First-principles data

With r²SCAN, we obtain for MgCa3Ba4 (space group P4/mmm, tetragonal) a Bader volume averaged over Ba sites of 43.3 Å^3, a Bader volume averaged over Ca sites of 62.5 Å^3 and a Bader volume averaged over Mg sites of 51.5 Å^3.
With r²SCAN, we obtain for Ir2NiMg (space group C2/m, monoclinic) a Bader volume averaged over Mg sites of 5.0 Å^3, a Bader volume averaged over Ni sites of 12.6 Å^3 and a Bader volume averaged over Ir sites of 18.8 Å^3.
With r²SCAN, we obtain for Pd3Zr2Mg2 (space group R3m, rhombohedral) a Bader volume averaged over Mg sites of 6.5 Å^3, a Bader volume averaged over Zr sites of 16.1 Å^3 and a Bader volume averaged over Pd sites of 29.2 Å^3.
Calculations on CuPt2Pd6 (space group C2/m, monoclinic) with r²SCAN yield a Bader volume averaged over Pd sites of 14.8 Å^3, a Bader volume averaged over Pt sites of 16.4 Å^3 and a Bader volume averaged over Cu sites of 11.4 Å^3.
With r²SCAN, we obtain for NaSi2O4(OH)·H2O (space group Fdd2, orthorhombic) a Bader volume averaged over Na sites of 8.8 Å^3, a Bader volume averaged over H sites of 1.6 Å^3, a Bader volume averaged over Si sites of 2.8 Å^3 and a Bader volume averaged over O sites of 18.2 Å^3.
With r²SCAN, we obtain for Ca2Pt2Ga3Ge (space group Cm) a Bader volume averaged over Ca sites of 13.1 Å^3, a Bader volume averaged over Pt sites of 25.3 Å^3, a Bader volume averaged over Ga sites of 18.0 Å^3 and a Bader volume averaged over Ge sites of 20.1 Å^3.
With r2SCAN+U, we obtain for Mg14ZnFeO16 (space group Pmmm) a Bader volume averaged over Mg sites of 4.5 Å^3, a Bader volume averaged over Zn sites of 8.4 Å^3, a Bader volume averaged over Fe sites of 9.0 Å^3 and a Bader volume averaged over O sites of 13.8 Å^3.
With r²SCAN, we obtain for MgNi2Si (space group Pnma) a Bader volume averaged over Mg sites of 5.6 Å^3, a Bader volume averaged over Ni sites of 15.9 Å^3 and a Bader volume averaged over Si sites of 14.9 Å^3.
With r²SCAN, we obtain for Mg2NiGa6 (space group C2/m) a Bader volume averaged over Mg sites of 6.8 Å^3, a Bader volume averaged over Ni sites of 17.3 Å^3 and a Bader volume averaged over Ga sites of 20.1 Å^3.
Calculations on Ga4Cu4Pd (space group I4/mmm, tetragonal) with r²SCAN yield a Bader volume averaged over Pd sites of 16.5 Å^3, a Bader volume averaged over Cu sites of 12.3 Å^3 and a Bader volume averaged over Ga sites of 14.0 Å^3.
Calculations on Ga2Pt4HfY (space group P-6m2, hexagonal) with r²SCAN yield a Bader volume averaged over Y sites of 14.1 Å^3, a Bader volume averaged over Hf sites of 13.2 Å^3, a Bader volume averaged over Pt sites of 22.2 Å^3 and a Bader volume averaged over Ga sites of 13.4 Å^3.
With r2SCAN+U, we obtain for Mn2CrF6 (space group P42/mnm) a Bader volume averaged over Mn sites of 10.2 Å^3, a Bader volume averaged over Cr sites of 10.6 Å^3 and a Bader volume averaged over F sites of 14.3 Å^3.
Calculations on Ga2Hf5Sb (space group I4/mcm, tetragonal) with r²SCAN yield a Bader volume averaged over Hf sites of 17.6 Å^3, a Bader volume averaged over Ga sites of 21.4 Å^3 and a Bader volume averaged over Sb sites of 29.2 Å^3.
With r²SCAN, we obtain for Ag3Pd2Mg4 (space group P-3m1, trigonal) a Bader volume averaged over Mg sites of 6.0 Å^3, a Bader volume averaged over Pd sites of 27.5 Å^3 and a Bader volume averaged over Ag sites of 24.5 Å^3.
Calculations on Ni2SmSb2 (space group P4/nmm, tetragonal) with r²SCAN yield a Bader volume averaged over Sm sites of 19.4 Å^3, a Bader volume averaged over Ni sites of 15.1 Å^3 and a Bader volume averaged over Sb sites of 23.8 Å^3.
Calculations on GaAl (space group C2/m) with r²SCAN yield a Bader volume averaged over Ga sites of 18.5 Å^3 and a Bader volume averaged over Al sites of 14.6 Å^3.
With r2SCAN+rVV10, we obtain for C2H9B3Cl2N4 (space group P-1, triclinic) a Bader volume averaged over C sites of 8.8 Å^3, a Bader volume averaged over H sites of 5.7 Å^3, a Bader volume averaged over B sites of 2.2 Å^3, a Bader volume averaged over N sites of 16.6 Å^3 and a Bader volume averaged over Cl sites of 33.6 Å^3.
Calculations on InNi3 (space group I4/mmm, tetragonal) with r²SCAN yield a Bader volume averaged over Ni sites of 12.1 Å^3 and a Bader volume averaged over In sites of 14.3 Å^3.
Calculations on Hf3Zr2Ge3 (space group P63/mcm) with r²SCAN yield a Bader volume averaged over Hf sites of 17.8 Å^3, a Bader volume averaged over Zr sites of 14.8 Å^3 and a Bader volume averaged over Ge sites of 23.8 Å^3.
With r²SCAN, we obtain for Sr5In4Ga (space group P4/mmm) a Bader volume averaged over Sr sites of 21.7 Å^3, a Bader volume averaged over In sites of 44.3 Å^3 and a Bader volume averaged over Ga sites of 39.4 Å^3.
Calculations on AlZn2Pd4Ca (space group R-3m, rhombohedral) with r²SCAN yield a Bader volume averaged over Ca sites of 13.4 Å^3, a Bader volume averaged over Pd sites of 21.2 Å^3, a Bader volume averaged over Zn sites of 13.8 Å^3 and a Bader volume averaged over Al sites of 6.2 Å^3.
Calculations on Dy2O2CN2 (space group P-3m1, trigonal) with r²SCAN yield a Bader volume averaged over Dy sites of 13.8 Å^3, a Bader volume averaged over C sites of 7.5 Å^3, a Bader volume averaged over O sites of 13.3 Å^3 and a Bader volume averaged over N sites of 17.6 Å^3.
Calculations on Ga2In3Mg4 (space group C2/m, monoclinic) with r²SCAN yield a Bader volume averaged over Mg sites of 8.2 Å^3, a Bader volume averaged over In sites of 33.6 Å^3 and a Bader volume averaged over Ga sites of 31.7 Å^3.
Calculations on (NH4)2Zn2P6O18·8H2O (space group P-1, triclinic) with r2SCAN+rVV10 yield a Bader volume averaged over N sites of 15.9 Å^3, a Bader volume averaged over H sites of 2.0 Å^3, a Bader volume averaged over Zn sites of 8.7 Å^3, a Bader volume averaged over P sites of 2.9 Å^3 and a Bader volume averaged over O sites of 16.5 Å^3.